Calculated properties

## intermediate of the gas-phase ligand exchange Pt(acac)2 + BCl3 → Pt(acac)Cl + BCl2OC(CH3)(CHC(CH3)(O)), singlet, with both the old and the new bonds; acac: acetylacetonate
ωB97X-D3(BJ) results
boron–oxygen distance for the bond that the reaction forms: 1.43 Å
Mayer bond order of the B–O bond formed in the reaction: 1.03

## α-cristobalite SiO2(101) surface with 4.9 single silanol groups per nm², band of the O-H stretch of OH bonded to Si (one mode per cell) at the reacting site after the step Sn-O-H* + HfCl4 → Sn-O-HfCl3* + HCl (earlier: SnCl4 binds at O-H and loses Cl as HCl, then H2O replaces the grafted group's Cl with OH, releasing HCl (three times)), 1.6 nm² cell
r2SCAN+rVV10 results
remark: the product may have lower forms
average bond length for the stretching mode: 0.962 Å
longitudinal interatomic force constant (Cartesian IFC) of the bond: 49.9 eV/Å²